Si DB backed by three C atoms near the interface of SiO2 with the polar faces of 4H-SiC, interface model 3, 0.6 Å into the 4H-SiC from interface 1, the Si face, (0001), of 4H-SiC against SiO2, total charge 0, reaction: Si• + H2O → Si-OH + H by r2SCAN+rVV10 (remark: one path at one site in one model; the released atom ends up bonded, not free; not checked against measurements) => energy of the reaction-path starting point relative to the neutral dangling bond and H2O at infinite separation -0.42 eV, formation energy of the final state from the neutral dangling bond and gas-phase H2O -2.81 eV